DD-PBE0 on HSE06 geometries gives an As antisite on the Ga site complexed with a Ga antisite on the As site (As_{Ga}–Ga_{As}) in GaAs (charge +1, spin 1/2, about Cs symmetry, nucleus: As with 4 Ga at 2.44 to 2.48 Å, 3.98 Å from the atom with the most spin, mean of 2 alike) (remark: probably depends on the cell's size; sensitive to the k-mesh) a quadrupole coupling eQVzz/h of ⁷⁵As of 14.7 MHz and a net spin on the atom (in its Voronoi cell) of 0.067 electrons.